{"formula": "intermediate in the aqueous cleavage of the Si-H bond of SiF3-H by HF with H3O⁺", "case": "3 further explicit waters, etchant at 1 mol/L, its parts already together, associative path; at this point: adduct", "xc": "ωB97M-V/SMD//B3LYP-D4", "Si-H Wiberg bond order (bond to the leaving group)": 0.80, "intrinsic atomic orbital charge on the central Si [e]": 1.75, "intrinsic atomic orbital charge on the leaving H [e]": -0.28, "Si-O Wiberg bond order (new bond)": 0.34}
{"formula": "(101̄4) surface of MnCl₂", "case": "reaction Mn* + CNCH3(g) → Mn(CNCH3)* at a top Mn atom (originally bonded to 5 Cl), 1.58 nm² supercell", "xc": "r²SCAN+rVV10", "remark": "not checked against measurements", "reaction energy of the ligand's uptake [eV]": -0.93}
{"formula": "rearranged form of fluorinated wurtzite ZnO(10-10), with F, after replacing 4.5 O per nm² by 2 F each", "case": "reaction O(surface) + F2(g) → 2 F(surface) + 1/2 O2(g), 1.34 nm² cell", "xc": "RPBE//r²SCAN+rVV10", "remark": "not checked against measurements; a rebuilt layer, which a real surface needn't reach", "mean reaction energy (from zero up to this coverage) [eV]": -3.29}
{"formula": "In solute at the Σ13 (314̄0)/[0001] symmetrical tilt grain boundary of hcp Ru", "case": "solute on the Ru site 0.6 Å away from the interface plane, boundary area of 0.83 nm² per solute atom", "xc": "r2SCAN", "remark": "this method missed its lab check", "segregation energy from a substitutional site in bulk Ru (negative if bound) [eV]": -0.47}
{"formula": "Ta/Hf(0001) (single adatom)", "xc": "RPBE", "remark": "the same calculation in r2SCAN+rVV10 missed its lab check on barriers; the slab's magnetism may be an artefact", "hopping diffusion barrier in the easiest direction [eV]": 0.033}
{"formula": "NiF₂(s)", "sg": "P42/mnm", "case": "etch reaction NiF2(s) + 2 HNMe2(g) → Ni(NMe2)2(g) + 2 HF(g)", "xc": "RPBE//r²SCAN+rVV10", "remark": "only r2SCAN+rVV10 has a lab check's verdict; its electronic state is in doubt", "overall reaction energy per atom removed [eV]": 1.83}
{"formula": "an extra In atom in densified amorphous SiO2", "case": "charge 0, mean over cells' lowest sites", "xc": "r²SCAN+rVV10 on r²SCAN geometries", "remark": "not checked against measurements; the glass is a bond-switching model", "solution energy (against bulk In) [eV]": 2.31, "solution energy (against a free In atom) [eV]": -0.34}
{"formula": "Si₀.₅Ge₀.₅(100)-(2×1):H (one H per dimer atom)", "case": "etch step (*Ge)2(*SiH)Ge• + CH3Cl(g) → (*Ge)2(*SiH)GeCl + CH3(g) (the dangling bond taking Cl from CH3Cl), cell area 1.22 nm²", "xc": "rev-vdW-DF2//r²SCAN+rVV10", "remark": "r2SCAN+rVV10 missed its lab check on barriers; one random arrangement of the alloy; semilocal DFT tends to lower or remove radicals' barriers", "activation barrier (from the adsorbed state) [eV]": 0.45, "transition-state energy (relative to the separated reactants) [eV]": 0.20, "reverse barrier (from the adsorbed products) [eV]": 0.16, "overall barrier (largest rise from any state to a later one, desorption included) [eV]": 0.45}
{"formula": "4H-SiC", "sg": "P63mc", "case": "interstitial Rh, 4H polytype, charge +2, spin 1/2, about Cs symmetry, nucleus: Si with 4 C at 1.85 to 1.94 Å, 2.65 Å from the atom with the most spin", "xc": "HSE06", "remark": "the isotropic part lacks core polarization", "principal ²⁹Si hyperfine value (smallest in size) [MHz]": -17.2, "principal ²⁹Si hyperfine value (middle in size) [MHz]": -17.5, "principal ²⁹Si hyperfine value (largest in size) [MHz]": -22.1}
{"formula": "TaCl₅ adsorbed on the Al-terminated Al₃Ta(110) surface precovered with 17.2 Al atoms/nm²", "case": "supercell area of 1.4 nm²", "xc": "rev-vdW-DF2", "remark": "this method missed its lab check on clean surfaces; an adsorbed state may be short-lived", "adsorption energy (negative if bound) [eV]": -1.04, "change in adsorption energy from the clean surface (positive if weaker) [eV]": 1.26}
{"formula": "beta-silicon nitride", "sg": "No. 176", "case": "Hf-P pair (Hf_Si–P_Si), charge state +1", "xc": "r2SCAN", "remark": "such values missed their lab check", "initial-state Si 2p binding-energy shift from the perfect crystal (mean over 2 atoms 3.2 Å from the defect's centre) [eV]": 0.79, "initial-state N 1s binding-energy shift from the perfect crystal (one atom 3.3 Å from the defect's centre) [eV]": 1.16, "initial-state Si 2p binding-energy shift from the perfect crystal (one atom 3.4 Å from the defect's centre) [eV]": 0.23, "initial-state Si 2p binding-energy shift from the perfect crystal (mean over 2 atoms 4.2 Å from the defect's centre) [eV]": 0.60}
{"formula": "wurtzite GaN", "sg": "P63mc", "case": "Sc on Ga's site next to interstitial F, net spin 1 μB at charge 0 and 0 μB at charge -1", "xc": "r²SCAN + one-dimensional multiphonon theory with HSE06 coupling", "remark": "one charge is never the lowest (negative U); other routes probably dominate; such values missed their lab check badly, and real capture can be far faster", "direct multiphonon capture cross-section at 300 K (electron capture at charge 0) [cm²]": 4.7e-19}
{"formula": "indium gallium oxide (amorphous, 2 In per 1 Ga)", "case": "O atom (bonded to 3 In and 1 Ga; 2.56 Å from the defect) at an O vacancy (charge 0; the missing O was bonded to 2 In and 1 Ga; nearest metals Ga at 1.7 Å, In at 1.9 Å, In at 2.4 Å, In at 3.0 Å and Ga at 3.1 Å)", "xc": "LAK on r²SCAN geometries", "remark": "such values missed their lab check; a learned potential made the glass", "quadrupole coupling C_Q of ¹⁷O [MHz]": 1.60}
{"formula": "indium zinc oxide (amorphous, 5 In per 1 Zn)", "case": "O atom (bonded to 3 In; to 4 In without the defect; 3.08 Å from the defect) at interstitial H (charge -1; as H on metal; nearest metals In at 1.8 Å, In at 2.3 Å, In at 2.4 Å, In at 3.6 Å and In at 3.7 Å)", "xc": "r2SCAN", "remark": "such values missed their lab check; a learned potential made the glass; usually not the lowest form at this charge; includes a lasting rearrangement of the glass", "quadrupole coupling C_Q of ¹⁷O [MHz]": 4.03, "field-gradient asymmetry η": 0.84}
{"formula": "amorphous oxide with a metal composition of In:Ga:Zn = 1:1:2", "case": "O atom (neighbours Ga at 1.83 Å (which has 4 O), Zn at 1.89 Å (3 O), In at 2.11 Å (5 O); 3.67 Å from the defect) at an O vacancy (charge +2; the missing O was bonded to 1 In and 2 Zn; nearest metals Zn at 2.0 Å, Zn at 2.4 Å, In at 2.7 Å, Ga at 3.1 Å and Ga at 3.5 Å), 1 eV broadening applied, energy calibrant: measured ZnO peak", "xc": "r²SCAN with a full core hole", "remark": "not checked against measurements; a learned potential made the glass", "peak cross-section of the O K-edge absorption (1st of 5 peaks) [Mb]": 0.96, "peak cross-section of the O K-edge absorption (2nd of 5 peaks) [Mb]": 0.98, "peak cross-section of the O K-edge absorption (3rd of 5 peaks) [Mb]": 0.66, "peak cross-section of the O K-edge absorption (4th of 5 peaks) [Mb]": 0.61, "peak cross-section of the O K-edge absorption (5th of 5 peaks) [Mb]": 0.62}
{"formula": "Co/Ag(110) (single adatom)", "xc": "RPBE", "remark": "the same calculation in r2SCAN+rVV10 missed its lab check on metal adatoms; the adatom is metastable, as it's lower once it enters or rearranges the surface", "adsorption energy from the free atom (negative if bound) [eV]": -2.447}
{"formula": "amorphous oxide with a metal composition of In:Ga:Zn = 2:3:1", "case": "O atom (bonded to 2 In and 1 Ga at 1.82 to 2.13 Å), sample 4, generated by quenching, no defect introduced", "xc": "LAK on r²SCAN geometries", "remark": "such values missed their lab check; a learned potential made the glass", "quadrupole coupling C_Q of ¹⁷O [MHz]": 4.77}
{"formula": "GaAlAs2 (P-4m2) with Be on 6.25% of the Al sites (6.8×10²⁰ cm⁻³)", "case": "ordered alloy, periodic array of neutral dopants, at the undoped r2SCAN lattice, site symmetry -42m", "xc": "r2SCAN", "remark": "not checked against measurements", "mean nearest-neighbor distance of Be [Å]": 2.301, "displacement of Be from the lattice site [Å]": 0.00, "mean nearest-neighbor distance of the replaced atom in the undoped host [Å]": 2.454}
{"formula": "the reactant complex of the gas-phase abstraction Pt(CH3)2(cod) + Br → Pt(CH2)(CH3)(cod) + HBr", "case": "doublet; cod: 1,5-cyclooctadiene", "xc": "PW6B95-D3(BJ)//ωB97X-D3(BJ)", "remark": "not checked against measurements", "enthalpy at 298 K relative to the separated reactants [kJ/mol]": -104.0}
{"formula": "m-zirconia", "case": "N-Y pair (N_O–Y_Zr), charge +3, spin 1/2, on the O site with 3 Zr at a mean 2.09 Å, about C1 symmetry, nucleus: Y with 6 O at 2.16 to 2.35 Å, part of the defect, 3.63 Å from the atom with the most spin", "xc": "PBEsol on HSE06 geometries", "net spin on the atom (in its Voronoi cell) [electrons]": 0.002}
{"formula": "indium zinc oxide (amorphous, 1 In per 5 Zn)", "case": "Zn atom (bonded to 4 O; 2.32 Å from the defect) at two interstitial H from a split H2 (charge 0; as one H on metal and a hydroxyl; the metals nearest to either H are Zn at 1.7 Å, Zn at 1.7 Å, Zn at 2.3 Å, Zn at 2.4 Å and Zn at 2.6 Å)", "xc": "r2SCAN", "remark": "not checked against measurements; a learned potential made the glass; with the core hole its sign may differ", "initial-state Zn 1s binding-energy shift (relative to its element's mean in the defect-free film) [eV]": 0.00, "initial-state Zn 1s binding-energy shift (relative to the same atom without the defect) [eV]": 0.41}
{"formula": "a shorted capacitor of wurtzite AlN (0001) between Pt(111) electrodes", "case": "8 cation planes thick, fcc Pt strained to fit the film, abrupt single-domain model, with 1 N added for each outermost cation at its top interface, polarized toward the top interface", "xc": "r²SCAN+rVV10", "remark": "not checked against measurements; an electrode reconstructed", "out-of-plane zero-field polarization of the structure in the film's middle (counted from the layered hexagonal structure) [μC/cm²]": 131.9, "electric displacement field in the film's middle [μC/cm²]": 129.2, "out-of-plane strain in the film's middle (relative to the bulk at the same in-plane lattice) [%]": -0.3}
{"formula": "indium gallium oxide (amorphous, 1 In per 1 Ga)", "case": "O atom (bonded to 3 Ga at 1.86 to 1.96 Å), sample 6, generated by quenching, no defect introduced", "xc": "r²SCAN with semicore states", "remark": "such values missed their lab check; a learned potential made the glass", "quadrupole coupling C_Q of ¹⁷O [MHz]": 3.98}
{"formula": "2H-aluminum nitride", "case": "Sn incorporated on the Al sublattice, charge 0, spin 1/2, about Cs symmetry, nucleus: Al with 4 N at 1.89 to 1.90 Å, 5.22 Å from the atom with the most spin", "xc": "DD-PBE0 on HSE06 geometries", "remark": "this charge is never the stable one; rough, as it's sensitive to the k-mesh; the isotropic part lacks core polarization", "isotropic ²⁷Al hyperfine coupling a [MHz]": 9.99, "axial ²⁷Al hyperfine coupling b (A∥ = a + 2b) [MHz]": 0.32}